| Crystal | Method | Smallest cross-interface atomic separation [Å] | Interface dipole [eV] |
|---|---|---|---|
| monoclinic HfTe3(001)/orthorhombic BaB2Se6(001) | r2SCAN+rVV10 | 3.67 | -0.118 |